Computed values

optB88-vdW//rev-vdW-DF2 gives the reaction MoO2Cl2* → MoO2Cl* + Cl* on Mo(110) precovered with 14.3 Zn per nm² (1.12 nm² cell) (remark: the same calculation in rev-vdW-DF2 missed its lab check on clean surfaces' barriers) a reaction barrier measured from the adsorbed reactant of 0.17 eV, a transition-state energy referenced to the vapor-phase reactant of -1.22 eV and a ΔETS relative to the clean surface (gas-phase reference for both) of 3.26 eV.
RPBE//rev-vdW-DF2 gives H–O bond cleavage in adsorbed OH on Ru(10-15), leaving H* and O* a reaction barrier measured from the adsorbed reactant of 1.01 eV.